Computed values

r2SCAN+D3(BJ)-ATM gives Mg2ScSn3 (space group Cmmm) a density of states within about 0.2 eV of the Fermi energy of 0.424 states/eV per atom.
MACE-MPA-0 (machine-learned potential) predicts that an indium dopant on a palladium site (In_Pd) in MoPd₂ (space group I4/mmm, No. 139) (1 in 18) has a substitutional energy of -0.15 eV.